Simulation summary

DFT-PBEsol predicts that the (010) surface of HfWO4 (space group Cmmm) (13.9 Å film) has an E_surf of 0.9 J m⁻².
DFT-PBE predicts that HfSiO4(010) (space group Cmmm, no. 65) (slab thickness = 9.8 Å) has an E_surf of 1.3 J m⁻².
DFT-PBEsol gives TiNbO4(100) (space group Cmmm, no. 65) (slab thickness = 16.6 Å) an E_surf of 0.9 J m⁻².
DFT (LDA) gives InAs(110) (slab thickness = 13.1 Å) (remark: doubtful: it includes the strain energy of another functional's geometry) an E_surf of 0.6 J m⁻². Experimentally, it has a surface energy of 0.43 J/m² (single crystal, (110) face, indentation).
DFT-PBEsol gives RbAgHfTe3(001) (space group P21/m, no. 11) (slab thickness = 10.0 Å) an E_surf of 0.3 J m⁻².
RPBE predicts that the (11-20) surface of CoCu (space group P-6m2) (6.1 Å film) (remark: doubtful: it includes the strain energy of another functional's geometry) has an E_surf of 1.7 J m⁻².
PET-OMat-S (machine-learned potential) gives FeCo2NiB2(110) (space group Fmm2, no. 42) (slab thickness = 7.2 Å) an E_surf of 2.4 J m⁻².
vdW-DF-C09 predicts that HfZrAs4(100) (space group Pmn21, no. 31) (slab thickness = 5.5 Å) (remark: doubtful: it includes the strain energy of another functional's geometry) has an E_surf of 1.6 J m⁻².